Simulation summary

gaseous Ag(NH3), name: amminesilver | ωB97M-V without VV10//ωB97X-D3(BJ) (remark: not checked against measurements) | mean static electronic polarizability: 13.8 Å³
model structure 2 for the SiO2-on-Si(111) system, Si atom (bonded to 4 O at 1.60 to 1.64 Å; 5.6 Å into the amorphous SiO2 from the interface) in a stack | HSE (remark: one small model of the interface) | intrinsic-atomic-orbital (IAO) charge of Si (ground state): 1.85 e